Relaxed structures from a DFT study of these cases:
- tetrakis(dimethylamido)hafnium adsorbed on a full inhibitor layer of bis(dimethylamino)dimethylsilane (bound by SiMe2(NMe2)2 + H* → SiC4H12N* + C2H7N; 2.8 per nm²) on wurtzite CoO(0001) with 5.7 bridging OH per nm² (a model of cobalt's native oxide)
- the reaction O-[C4H12NSi]* + Hf(NMe2)4 → O-Hf(NMe2)3* + [C4H12NSi]NMe2 (Hf(NMe2)4 = tetrakis(dimethylamido)hafnium) at a full inhibitor layer of bis(dimethylamino)dimethylsilane (bound by SiMe2(NMe2)2 + H* → SiC4H12N* + C2H7N; 2.8 per nm²) on wurtzite CoO(0001) with 5.7 bridging OH per nm² (a model of cobalt's native oxide)
- the reaction O-H* + Hf(NMe2)4 → O-Hf(NMe2)3* + HNMe2 (Hf(NMe2)4 = tetrakis(dimethylamido)hafnium) at a full inhibitor layer of bis(dimethylamino)dimethylsilane (bound by SiMe2(NMe2)2 + H* → SiC4H12N* + C2H7N; 2.8 per nm²) on wurtzite CoO(0001) with 5.7 bridging OH per nm² (a model of cobalt's native oxide)
- tetrakis(dimethylamido)hafnium adsorbed on a full inhibitor layer of bis(dimethylamino)dimethylsilane (bound by SiMe2(NMe2)2 + H* → SiC4H12N* + C2H7N; 2.8 per nm²), less one molecule per cell, on wurtzite CoO(0001) with 5.7 bridging OH per nm² (a model of cobalt's native oxide)
- the reaction O-H* + Hf(NMe2)4 → O-Hf(NMe2)3* + HNMe2 (Hf(NMe2)4 = tetrakis(dimethylamido)hafnium) at a full inhibitor layer of bis(dimethylamino)dimethylsilane (bound by SiMe2(NMe2)2 + H* → SiC4H12N* + C2H7N; 2.8 per nm²), less one molecule per cell, on wurtzite CoO(0001) with 5.7 bridging OH per nm² (a model of cobalt's native oxide)
- the reaction O-[C4H12NSi]* + Hf(NMe2)4 → O-Hf(NMe2)3* + [C4H12NSi]NMe2 (Hf(NMe2)4 = tetrakis(dimethylamido)hafnium) at a full inhibitor layer of bis(dimethylamino)dimethylsilane (bound by SiMe2(NMe2)2 + H* → SiC4H12N* + C2H7N; 2.8 per nm²), less one molecule per cell, on wurtzite CoO(0001) with 5.7 bridging OH per nm² (a model of cobalt's native oxide)

They can include metastable forms and reference structures, such as a clean host or a free molecule. Learned potentials proposed many of the starting structures, and made any amorphous part.

A slab (C24Co48H84HfN8O56Si4), relaxed in r2SCAN+rVV10 with the first 40 atoms held:
225
Lattice="12.7368 0 0 -6.3684 11.0304 0 0 0 32.5" pbc="T T F"
H 1.754 0.906 6.001
H 8.122 0.905 6.001
H 0.161 3.662 6
H 6.529 3.664 6.001
H -1.429 6.42 6.001
H 4.937 6.42 6.001
H -3.023 9.176 6.001
H 3.343 9.177 6.001
O 1.616 0.841 6.953
O 7.983 0.842 6.953
O 4.662 0.851 7.036
O 11.029 0.853 7.035
O 0.023 3.599 6.952
O 3.07 3.609 7.035
O 6.391 3.6 6.953
O 9.437 3.61 7.036
O -1.568 6.356 6.953
O 1.477 6.366 7.036
O 4.799 6.357 6.953
O 7.845 6.368 7.035
O -3.161 9.113 6.953
O -0.115 9.124 7.035
O 3.206 9.114 6.953
O 6.253 9.125 7.036
Co -0.131 1.685 7.573
Co 6.237 1.686 7.574
Co -1.722 4.443 7.574
Co 4.645 4.444 7.574
Co -3.314 7.199 7.574
Co 3.053 7.201 7.574
Co -4.906 9.958 7.574
Co 1.461 9.959 7.574
Co 3.227 1.888 7.74
Co 9.595 1.89 7.74
Co 1.635 4.645 7.739
Co 8.002 4.647 7.74
Co 0.044 7.403 7.741
Co 6.411 7.405 7.739
Co -1.549 10.16 7.74
Co 4.818 10.162 7.739
O -0.069 1.84 9.521
O 6.348 1.816 9.507
O -1.65 4.625 9.51
O 4.715 4.568 9.522
O 3.157 7.329 9.51
O -3.252 7.353 9.521
O -4.836 10.142 9.511
O 1.534 10.083 9.522
O 3.225 1.864 9.703
O 9.586 1.879 9.705
O 1.629 4.608 9.702
O 7.98 4.637 9.701
O 0.044 7.379 9.704
O 6.399 7.395 9.704
O -1.554 10.12 9.701
O 4.796 10.152 9.701
Co 7.95 0.904 10.122
Co 1.555 0.957 10.128
Co -0.046 3.7 10.103
Co 6.341 3.669 10.098
Co 4.763 6.42 10.121
Co -1.625 6.471 10.124
Co -3.232 9.215 10.098
Co 3.157 9.182 10.101
Co 4.807 0.936 10.384
Co 11.147 0.948 10.432
Co 3.188 3.687 10.44
Co 9.563 3.723 10.398
Co 1.619 6.45 10.399
Co 7.961 6.465 10.429
Co 0.007 9.201 10.439
Co 6.378 9.238 10.4
O 8.009 0.796 12.043
O 6.341 3.53 12.01
O -0.096 3.666 12.02
O 4.818 6.312 12.042
O -1.625 6.479 12.05
O 3.163 9.045 12.014
O -3.284 9.175 12.014
O 1.554 0.969 12.056
O 4.816 0.92 12.35
O 11.123 0.893 12.429
O 3.162 3.675 12.445
O 9.573 3.726 12.374
O 1.622 6.432 12.368
O 7.934 6.407 12.426
O -0.015 9.193 12.442
O 6.391 9.239 12.376
Co 0.023 1.896 12.729
Co 4.873 4.539 12.741
Co -3.162 7.401 12.714
Co 1.697 10.056 12.744
Co 6.48 1.772 12.759
Co -1.548 4.694 12.761
Co 3.292 7.285 12.76
Co -4.731 10.21 12.759
Co 3.088 1.789 13.046
Co 9.447 1.805 12.976
Co 7.813 4.465 12.998
Co 1.417 4.563 13.014
Co 6.258 7.316 12.979
Co 4.635 9.98 13.008
Co -1.765 10.079 12.986
Co -0.111 7.31 13.068
O 2.977 -0.001 14.068
O 7.863 2.497 14.062
O -0.222 5.512 14.086
O 4.682 8.014 14.067
O 1.174 2.799 14.234
O -1.989 8.288 14.206
O 6.234 5.044 14.257
O 3.062 10.552 14.269
H 11.131 1.521 15.038
H 7.742 2.689 15.013
H -0.138 5.295 15.035
H 4.569 8.199 15.019
H 0.592 8.772 15.046
H -3.278 10.803 15.015
H 5.15 2.197 15.115
H -1.846 3.275 15.113
H 3.75 3.287 15.086
H 7.947 7.072 15.052
H 1.998 7.689 15.108
H -5.001 8.831 15.1
H 8.709 4.93 15.448
H -0.805 10.479 15.416
H 2.343 4.963 15.545
C -1.357 2.424 15.604
C 4.665 3.034 15.631
C -4.521 7.98 15.599
C 1.495 8.524 15.612
H 5.526 10.477 15.556
Si 0.489 2.716 15.706
Si 5.842 4.489 15.729
Si -2.668 8.243 15.682
Si 2.66 9.987 15.735
H 1.273 0.422 16.245
H 7.46 0.808 16.277
H -1.966 5.95 16.332
H 4.265 6.322 16.294
C -1.191 10.44 16.441
N 7.274 3.838 16.533
N 0.627 4.267 16.543
C 8.484 4.64 16.48
N -2.503 9.819 16.47
H 10.924 2.31 16.591
H 4.356 2.68 16.618
C 1.929 4.912 16.557
H 7.77 7.891 16.594
H 1.164 8.168 16.591
N 4.077 9.336 16.565
C 5.281 10.148 16.57
C 1.333 1.401 16.725
C -1.836 6.954 16.74
C 8.311 0.335 16.77
H 5.113 0.439 16.809
H 2.395 1.64 16.817
C 5.138 5.87 16.768
H -0.759 7.144 16.763
H 9.069 1.112 16.901
H 9.334 4.058 16.852
H 1.835 5.938 16.928
H 5.885 6.662 16.872
H 6.128 9.56 16.94
H 8.422 5.555 17.086
H -0.451 9.914 17.061
H 11.565 0.011 17.208
H 2.659 4.395 17.199
H 0.914 1.313 17.732
H 7.992 0.002 17.762
H 4.85 5.542 17.771
H -2.204 6.963 17.77
H -4.075 9.518 17.845
C -3.051 9.895 17.819
H 6.193 2.691 17.937
C 7.063 3.349 17.891
H -0.961 3.88 17.877
C 0.039 4.316 17.876
H 2.965 8.144 17.905
C 3.825 8.816 17.904
H -3.075 10.939 18.15
H 7.93 2.768 18.22
H -0.059 5.355 18.204
H 4.69 8.243 18.252
H 0.649 3.784 18.625
H 6.919 4.167 18.615
H -2.453 9.325 18.551
H 3.638 9.616 18.639
H 8.107 6.998 18.738
H 0.134 8.434 18.716
H -2.829 5.26 19.115
H -0.43 10.781 19.419
C 8.108 7.132 19.832
C 0.185 8.188 19.789
H -0.09 7.132 19.893
H 7.785 8.156 20.038
H 1.238 8.286 20.098
C -2.92 5.498 20.186
H 7.338 6.454 20.235
N -3.329 6.87 20.408
H -3.654 10.311 20.373
C -0.342 10.429 20.459
H 9.093 4.785 20.613
N -0.684 9.029 20.584
H -1.949 5.301 20.652
H 0.693 10.622 20.779
H 5.367 0.011 21.079
H -5.131 10.457 21.336
C -4.033 10.524 21.38
H 2.595 0.539 21.604
Hf -2.253 8.179 21.572
N -3.466 9.606 22.347
H 0.576 7.594 22.901
N -1.44 7.062 23.052
H 0.301 5.892 23.324
H -3.364 6.292 23.425
C -0.065 6.921 23.472
H -2.054 5.125 23.661
C -3.912 9.879 23.694
C -2.333 6.183 23.783
H -5.007 9.813 23.78
H -3.622 10.888 24.021
H -3.474 9.163 24.391
H 0.06 7.156 24.539
H -2.332 6.402 24.86

A slab (C24Co48H84HfN8O56Si4), relaxed in r2SCAN+rVV10 with the first 40 atoms held:
225
Lattice="12.7368 0 0 -6.3684 11.0304 0 0 0 32.5" pbc="T T F"
H 1.754 0.906 6.001
H 8.122 0.905 6.001
H 0.161 3.662 6
H 6.529 3.664 6.001
H -1.429 6.42 6.001
H 4.937 6.42 6.001
H -3.023 9.176 6.001
H 3.343 9.177 6.001
O 1.616 0.841 6.953
O 7.983 0.842 6.953
O 4.662 0.851 7.036
O 11.029 0.853 7.035
O 0.023 3.599 6.952
O 3.07 3.609 7.035
O 6.391 3.6 6.953
O 9.437 3.61 7.036
O -1.568 6.356 6.953
O 1.477 6.366 7.036
O 4.799 6.357 6.953
O 7.845 6.368 7.035
O -3.161 9.113 6.953
O -0.115 9.124 7.035
O 3.206 9.114 6.953
O 6.253 9.125 7.036
Co -0.131 1.685 7.573
Co 6.237 1.686 7.574
Co -1.722 4.443 7.574
Co 4.645 4.444 7.574
Co -3.314 7.199 7.574
Co 3.053 7.201 7.574
Co -4.906 9.958 7.574
Co 1.461 9.959 7.574
Co 3.227 1.888 7.74
Co 9.595 1.89 7.74
Co 1.635 4.645 7.739
Co 8.002 4.647 7.74
Co 0.044 7.403 7.741
Co 6.411 7.405 7.739
Co -1.549 10.16 7.74
Co 4.818 10.162 7.739
O -0.067 1.835 9.521
O 6.346 1.812 9.508
O -1.649 4.62 9.511
O 4.717 4.563 9.523
O -3.251 7.349 9.521
O 3.16 7.325 9.508
O -4.834 10.137 9.511
O 1.532 10.081 9.522
O 3.226 1.858 9.704
O 9.585 1.875 9.705
O 1.63 4.602 9.7
O 7.983 4.632 9.701
O 0.043 7.373 9.703
O 6.4 7.39 9.704
O -1.556 10.117 9.701
O 4.798 10.148 9.7
Co 7.949 0.902 10.124
Co 1.555 0.951 10.131
Co -0.045 3.694 10.104
Co 6.343 3.664 10.1
Co 4.764 6.416 10.122
Co -1.626 6.464 10.128
Co -3.231 9.209 10.101
Co 3.157 9.179 10.096
Co 4.806 0.929 10.389
Co 11.147 0.945 10.431
Co 3.189 3.682 10.438
Co 9.565 3.717 10.401
Co 1.621 6.444 10.392
Co 7.962 6.459 10.429
Co 0.006 9.197 10.435
Co 6.379 9.232 10.399
O 8.003 0.799 12.045
O 6.346 3.533 12.013
O -0.095 3.665 12.02
O 4.816 6.314 12.042
O 3.155 9.044 12.007
O -3.283 9.177 12.018
O 1.552 0.966 12.059
O -1.628 6.474 12.054
O 4.818 0.91 12.358
O 11.124 0.894 12.427
O 3.165 3.668 12.442
O 9.576 3.718 12.377
O 1.625 6.426 12.361
O 7.937 6.406 12.425
O -0.019 9.184 12.437
O 6.389 9.232 12.375
Co 0.023 1.897 12.735
Co 4.874 4.541 12.734
Co -3.161 7.403 12.719
Co 1.687 10.054 12.737
Co 6.48 1.776 12.764
Co -1.548 4.689 12.766
Co 3.289 7.287 12.761
Co -4.735 10.206 12.76
Co 3.091 1.78 13.044
Co 9.444 1.796 12.988
Co 7.82 4.467 13.006
Co 1.42 4.559 13.011
Co 6.258 7.309 12.986
Co 4.63 9.98 12.993
Co -1.763 10.07 12.999
Co -0.102 7.302 13.057
O 7.86 2.515 14.067
O -0.215 5.512 14.081
O 4.669 8.017 14.061
O -3.399 11.023 14.075
O 1.167 2.802 14.24
O -1.993 8.296 14.219
O 3.047 10.574 14.244
O 6.238 5.065 14.252
H 7.732 2.7 15.018
H 3.742 3.307 15.026
H -0.117 5.301 15.032
H 7.957 7.036 15.048
H 4.544 8.212 15.01
H -3.308 10.802 15.024
H 11.124 1.562 15.07
H 5.142 2.218 15.101
H -5.005 8.793 15.092
H 0.587 8.801 15.095
H -1.846 3.316 15.161
H 1.995 7.725 15.175
H 5.56 10.396 15.383
H -0.844 10.466 15.433
H 2.368 4.969 15.522
C -1.354 2.46 15.639
C 4.641 3.058 15.597
H 8.701 4.984 15.59
C -4.523 7.947 15.597
Si 0.496 2.742 15.718
Si 5.821 4.51 15.719
Si -2.675 8.228 15.692
C 1.496 8.573 15.659
Si 2.666 10.037 15.728
H 1.302 0.458 16.271
H 7.415 0.798 16.286
H -1.917 5.933 16.258
H 4.24 6.349 16.261
C 5.339 10.147 16.427
N 0.646 4.305 16.532
C 1.955 4.934 16.535
N 4.103 9.39 16.522
N -2.523 9.788 16.507
C -1.234 10.454 16.457
H 10.942 2.341 16.633
H 4.303 2.71 16.576
N 7.224 3.843 16.557
C 8.432 4.648 16.596
H 7.761 7.855 16.588
C 8.333 0.412 16.735
H 9.048 1.24 16.734
C 5.111 5.901 16.742
C -1.848 6.915 16.728
H 1.177 8.247 16.653
H 5.03 0.466 16.781
C 1.34 1.437 16.754
H 5.858 6.693 16.836
H -0.783 7.143 16.828
H 6.174 9.548 16.805
H 2.397 1.69 16.87
H 1.874 5.966 16.894
H 11.689 0.053 16.997
H 9.268 4.051 16.979
H -0.48 9.982 17.103
H 2.681 4.417 17.18
H 8.34 5.536 17.24
H 4.822 5.585 17.748
H -2.276 6.841 17.732
H 8.121 0.15 17.775
H 0.902 1.341 17.751
H 6.09 2.623 17.846
C 6.947 3.295 17.878
H -0.956 3.992 17.866
C 0.068 4.369 17.868
H 3.027 8.269 17.947
C 3.901 8.92 17.889
H -4.051 9.399 17.907
C -3.057 9.845 17.862
H 7.802 2.713 18.236
H 0.035 5.407 18.213
H 4.767 8.336 18.215
H -3.148 10.886 18.187
H 0.648 3.792 18.607
H 6.747 4.076 18.63
H -2.41 9.328 18.59
H 3.76 9.743 18.608
H 11.101 0.808 18.748
H 5.679 0.551 19.045
H 9.955 2.1 19.103
H 0.878 9.645 19.176
C 10.814 1.545 19.511
H -1.092 2.26 19.611
H 8.485 5.064 19.966
C 5.859 0.711 20.118
C 1 9.89 20.244
H 5.728 1.778 20.319
H 9.966 4.145 20.274
N 7.182 0.271 20.506
H 2.002 9.567 20.542
H 5.485 10.353 20.624
H 5.073 0.163 20.661
C 9.043 4.505 20.733
N 10.479 0.92 20.774
H 0.27 9.278 20.798
H 6.374 4.368 21.204
C 11.57 0.141 21.305
N 8.269 3.409 21.267
Hf 8.616 1.402 21.418
H -0.266 0.755 21.459
H 9.321 5.225 21.518
C 7.056 3.874 21.913
H 4.921 10.734 22.264
H 6.508 3.037 22.364
H 7.27 4.591 22.72
H 0.912 10.209 23.258
N 8.54 0.848 23.37
H 9.776 2.485 23.839
C 1.456 10.794 24.002
C 9.251 1.662 24.336
H 2.138 10.116 24.537
H 7.095 0.132 24.739
H 10.002 1.077 24.886
H 8.571 2.105 25.079

A slab (C24Co48H84HfN8O56Si4), relaxed in r2SCAN+rVV10 with the first 40 atoms held:
225
Lattice="12.7368 0 0 -6.3684 11.0304 0 0 0 32.5" pbc="T T F"
H 1.754 0.906 6.001
H 8.122 0.905 6.001
H 0.161 3.662 6
H 6.529 3.664 6.001
H -1.429 6.42 6.001
H 4.937 6.42 6.001
H -3.023 9.176 6.001
H 3.343 9.177 6.001
O 1.616 0.841 6.953
O 7.983 0.842 6.953
O 4.662 0.851 7.036
O 11.029 0.853 7.035
O 0.023 3.599 6.952
O 3.07 3.609 7.035
O 6.391 3.6 6.953
O 9.437 3.61 7.036
O -1.568 6.356 6.953
O 1.477 6.366 7.036
O 4.799 6.357 6.953
O 7.845 6.368 7.035
O -3.161 9.113 6.953
O -0.115 9.124 7.035
O 3.206 9.114 6.953
O 6.253 9.125 7.036
Co -0.131 1.685 7.573
Co 6.237 1.686 7.574
Co -1.722 4.443 7.574
Co 4.645 4.444 7.574
Co -3.314 7.199 7.574
Co 3.053 7.201 7.574
Co -4.906 9.958 7.574
Co 1.461 9.959 7.574
Co 3.227 1.888 7.74
Co 9.595 1.89 7.74
Co 1.635 4.645 7.739
Co 8.002 4.647 7.74
Co 0.044 7.403 7.741
Co 6.411 7.405 7.739
Co -1.549 10.16 7.74
Co 4.818 10.162 7.739
O -0.069 1.838 9.521
O 6.348 1.814 9.508
O -1.649 4.622 9.51
O 4.716 4.566 9.522
O 3.157 7.327 9.51
O -3.252 7.351 9.521
O -4.835 10.139 9.51
O 1.535 10.081 9.522
O 3.224 1.862 9.703
O 9.585 1.877 9.705
O 1.628 4.606 9.702
O 7.98 4.635 9.701
O 0.042 7.377 9.704
O 6.398 7.392 9.704
O -1.555 10.119 9.701
O 4.796 10.15 9.701
Co 7.95 0.903 10.124
Co 1.555 0.954 10.127
Co -0.046 3.698 10.106
Co 6.341 3.668 10.099
Co 4.762 6.419 10.124
Co -1.626 6.468 10.126
Co -3.231 9.213 10.1
Co 3.158 9.181 10.102
Co 4.805 0.933 10.383
Co 11.145 0.946 10.433
Co 3.188 3.686 10.439
Co 9.564 3.72 10.398
Co 1.618 6.447 10.398
Co 7.96 6.462 10.429
Co 0.008 9.2 10.438
Co 6.379 9.236 10.4
O 8.007 0.795 12.045
O 6.34 3.532 12.011
O -0.097 3.667 12.022
O 4.815 6.312 12.044
O 3.163 9.047 12.015
O -3.285 9.179 12.016
O 1.549 0.966 12.054
O -1.631 6.476 12.052
O 4.819 0.919 12.351
O 11.122 0.893 12.431
O 3.161 3.672 12.443
O 9.573 3.724 12.373
O 1.625 6.433 12.368
O 7.933 6.407 12.426
O -0.015 9.191 12.439
O 6.391 9.236 12.375
Co 0.022 1.899 12.732
Co 4.871 4.538 12.744
Co -3.164 7.407 12.717
Co 1.697 10.054 12.748
Co 6.484 1.773 12.758
Co -1.549 4.693 12.769
Co 3.295 7.288 12.764
Co -4.733 10.209 12.765
Co 3.087 1.782 13.034
Co 9.445 1.804 12.981
Co 7.815 4.466 12.995
Co 1.419 4.564 13.016
Co 6.256 7.314 12.984
Co 4.636 9.982 13.006
Co -1.761 10.078 12.991
Co -0.111 7.304 13.056
O 7.865 2.503 14.063
O -0.219 5.505 14.085
O 4.682 8.02 14.07
O -3.392 11.025 14.067
O 1.174 2.794 14.235
O -1.988 8.29 14.207
O 6.229 5.051 14.256
O 3.057 10.555 14.271
H 11.129 1.521 15.036
H 7.744 2.698 15.014
H -0.13 5.283 15.034
H 7.945 7.075 15.045
H 4.567 8.206 15.023
H 0.59 8.766 15.046
H -3.278 10.799 15.015
H 5.157 2.199 15.115
H -1.843 3.275 15.108
H 3.752 3.281 15.09
H 2.001 7.69 15.111
H -5.001 8.834 15.098
H 8.71 4.935 15.435
H -0.81 10.483 15.418
H 2.344 4.958 15.542
C -1.358 2.423 15.601
C 4.67 3.034 15.633
C -4.522 7.981 15.596
C 1.494 8.523 15.613
H 5.52 10.483 15.56
Si 0.489 2.713 15.706
Si 5.841 4.493 15.729
Si -2.67 8.244 15.683
Si 2.655 9.989 15.737
H 1.273 0.421 16.248
H 7.458 0.812 16.278
H -1.962 5.951 16.327
H 4.264 6.323 16.302
C -1.194 10.44 16.443
N 7.278 3.845 16.527
N 0.626 4.265 16.54
C 8.486 4.649 16.468
N -2.507 9.819 16.472
H 10.92 2.311 16.587
H 4.365 2.677 16.62
C 1.93 4.907 16.554
H 7.767 7.891 16.589
H 1.164 8.167 16.592
N 4.072 9.338 16.566
C 5.274 10.155 16.574
C 1.331 1.399 16.729
C -1.838 6.954 16.739
C 8.306 0.335 16.773
H 5.11 0.437 16.816
H 2.393 1.64 16.824
H 9.338 4.07 16.841
C 5.138 5.87 16.773
H -0.762 7.15 16.767
H 9.065 1.111 16.908
H 1.837 5.934 16.924
H 5.885 6.662 16.878
H 6.122 9.569 16.947
H 8.424 5.566 17.071
H -0.454 9.912 17.06
H 11.553 0.018 17.211
H 2.659 4.389 17.196
H 0.91 1.31 17.734
H 7.982 0.001 17.763
H 4.852 5.539 17.776
H -2.208 6.957 17.769
H -4.082 9.519 17.843
C -3.057 9.892 17.82
H 6.2 2.706 17.938
C 7.072 3.362 17.888
H -0.965 3.886 17.872
C 0.037 4.316 17.872
H 2.966 8.137 17.901
C 3.82 8.816 17.904
H 7.939 2.781 18.216
H -0.055 5.356 18.201
H -3.079 10.935 18.154
H 4.688 8.25 18.256
H 0.643 3.78 18.622
H 6.931 4.183 18.609
H -2.461 9.319 18.551
H 3.621 9.614 18.638
H 8.109 7.008 18.734
H 0.135 8.409 18.699
H -2.853 5.246 19.131
H -0.386 10.749 19.435
C 8.098 7.135 19.829
C 0.178 8.143 19.768
H -0.118 7.091 19.851
H 7.779 8.16 20.039
H 1.231 8.215 20.081
C -2.948 5.485 20.201
H 7.318 6.46 20.217
N -3.348 6.861 20.419
H -3.677 10.309 20.368
C -0.308 10.38 20.471
H 9.058 4.778 20.624
N -0.677 8.986 20.575
H -1.981 5.282 20.673
H 0.73 10.547 20.794
H -0.956 10.996 21.098
H -5.118 10.491 21.377
C -4.019 10.537 21.385
H 2.636 0.549 21.591
Hf -2.254 8.162 21.572
N -3.439 9.617 22.342
H 0.584 7.521 22.883
N -1.446 7.049 23.058
H 0.264 5.836 23.341
H -3.384 6.327 23.45
C -0.072 6.877 23.471
H -2.101 5.133 23.69
C -3.851 9.9 23.697
C -2.354 6.198 23.802
H -4.943 9.837 23.811
H -3.55 10.912 24.008
H -3.396 9.189 24.389
H 0.067 7.129 24.532
H -2.341 6.429 24.878

A slab (C16Co48H60N4O56Si4), relaxed in r2SCAN+rVV10 with the first 40 atoms held:
188
Lattice="12.7368 0 0 -6.3684 11.0304 0 0 0 27.5" pbc="T T F"
H 1.754 0.906 6
H 8.122 0.905 6.001
H 0.161 3.662 6
H 6.529 3.664 6.001
H -1.429 6.42 6.001
H 4.937 6.42 6
H -3.023 9.176 6.001
H 3.343 9.177 6.001
O 1.616 0.841 6.953
O 7.983 0.842 6.953
O 4.662 0.851 7.036
O 11.029 0.853 7.035
O 0.023 3.599 6.952
O 3.07 3.609 7.035
O 6.391 3.6 6.953
O 9.437 3.61 7.036
O -1.568 6.356 6.953
O 1.477 6.366 7.035
O 4.799 6.357 6.953
O 7.845 6.368 7.035
O -3.161 9.113 6.953
O -0.115 9.124 7.035
O 3.206 9.114 6.953
O 6.253 9.125 7.036
Co -0.131 1.685 7.573
Co 6.237 1.686 7.574
Co -1.722 4.443 7.574
Co 4.645 4.444 7.574
Co -3.314 7.199 7.574
Co 3.053 7.201 7.574
Co -4.906 9.958 7.574
Co 1.461 9.959 7.574
Co 3.227 1.888 7.74
Co 9.595 1.89 7.74
Co 1.635 4.645 7.739
Co 8.002 4.647 7.74
Co 0.044 7.403 7.741
Co 6.411 7.405 7.739
Co -1.549 10.16 7.74
Co 4.818 10.162 7.739
O -0.066 1.836 9.521
O 6.344 1.814 9.508
O -1.649 4.623 9.511
O 4.716 4.568 9.522
O 3.159 7.329 9.508
O -3.25 7.351 9.522
O -4.833 10.138 9.511
O 1.532 10.083 9.522
O 3.226 1.864 9.704
O 9.585 1.877 9.704
O 1.628 4.608 9.701
O 7.982 4.634 9.7
O 0.042 7.379 9.704
O 6.401 7.392 9.704
O -1.556 10.123 9.701
O 4.798 10.149 9.7
Co 7.948 0.904 10.121
Co 1.559 0.953 10.128
Co -0.045 3.696 10.101
Co 6.341 3.667 10.097
Co 4.764 6.419 10.121
Co -1.625 6.468 10.129
Co -3.229 9.212 10.101
Co 3.157 9.182 10.097
Co 4.804 0.935 10.393
Co 11.147 0.946 10.429
Co 3.189 3.687 10.438
Co 9.564 3.72 10.399
Co 1.619 6.45 10.393
Co 7.963 6.461 10.429
Co 0.005 9.203 10.438
Co 6.38 9.235 10.399
O 8.004 0.798 12.042
O 6.344 3.529 12.009
O -0.092 3.658 12.019
O 4.819 6.314 12.042
O 3.16 9.045 12.009
O -3.277 9.173 12.019
O 1.561 0.958 12.055
O -1.623 6.473 12.056
O 4.807 0.92 12.361
O 11.122 0.889 12.426
O 3.163 3.676 12.441
O 9.577 3.719 12.375
O 1.623 6.435 12.361
O 7.938 6.404 12.426
O -0.021 9.191 12.441
O 6.393 9.235 12.375
Co 0.026 1.885 12.719
Co 4.875 4.539 12.735
Co -3.158 7.4 12.719
Co 1.691 10.055 12.735
Co 6.476 1.771 12.759
Co -1.543 4.687 12.762
Co 3.292 7.286 12.759
Co -4.728 10.202 12.762
Co 9.445 1.798 12.981
Co 7.818 4.463 13.001
Co 1.419 4.563 13.001
Co 6.26 7.313 12.981
Co 4.634 9.978 13.001
Co -1.765 10.079 13.001
Co 3.076 1.791 13.065
Co -0.108 7.307 13.065
O 7.862 2.502 14.063
O -0.207 5.502 14.08
O 4.678 8.018 14.063
O -3.391 11.017 14.08
O 1.192 2.778 14.223
O -1.992 8.293 14.223
O 6.237 5.044 14.255
O 3.052 10.559 14.255
H 11.125 1.537 15.026
H 7.742 2.694 15.014
H -0.116 5.281 15.029
H 7.941 7.052 15.026
H 4.558 8.209 15.014
H -3.3 10.797 15.029
H 5.162 2.184 15.108
H -1.828 3.294 15.103
H 3.756 3.269 15.052
H 1.978 7.699 15.108
H -5.012 8.809 15.103
H 0.572 8.784 15.052
H 2.364 4.938 15.516
H 8.69 4.979 15.529
H -0.82 10.453 15.515
H 5.506 10.494 15.529
C -1.35 2.436 15.591
C 4.664 3.021 15.612
C -4.534 7.951 15.591
C 1.48 8.537 15.612
Si 0.501 2.706 15.693
Si 5.831 4.484 15.723
Si -2.683 8.221 15.693
Si 2.647 10 15.723
H 1.263 0.407 16.24
H -1.921 5.922 16.24
H 7.429 0.803 16.255
H 4.244 6.317 16.255
N 7.25 3.836 16.549
N 0.649 4.258 16.525
C 8.455 4.647 16.544
C 1.953 4.898 16.529
N 4.066 9.351 16.549
N -2.535 9.774 16.525
C 5.271 10.162 16.545
C -1.231 10.414 16.529
H 10.933 2.328 16.58
H 4.339 2.669 16.595
H 7.749 7.843 16.58
H 1.155 8.184 16.594
C 8.295 0.354 16.744
C 1.331 1.386 16.718
C 5.11 5.869 16.744
C -1.853 6.901 16.719
H 9.04 1.147 16.849
H 2.396 1.615 16.815
H 5.855 6.663 16.848
H -0.789 7.13 16.816
H 5.048 0.414 16.889
H 9.305 4.056 16.902
H 1.864 5.929 16.889
H 6.121 9.571 16.903
H 11.562 0.023 17.186
H 2.683 4.386 17.173
H 8.378 5.538 17.186
H -0.501 9.901 17.173
H 7.994 0.035 17.746
H 0.908 1.303 17.723
H 4.811 5.551 17.746
H -2.276 6.818 17.723
H 6.147 2.647 17.897
C 7.009 3.315 17.889
H -0.938 3.9 17.867
C 0.073 4.306 17.864
H 2.963 8.163 17.897
C 3.825 8.831 17.889
H -4.122 9.415 17.867
C -3.11 9.822 17.864
H 7.874 2.738 18.228
H 0.01 5.343 18.207
H 4.69 8.253 18.228
H -3.173 10.859 18.207
H 0.673 3.748 18.601
H 6.833 4.116 18.626
H -2.51 9.264 18.601
H 3.65 9.631 18.626
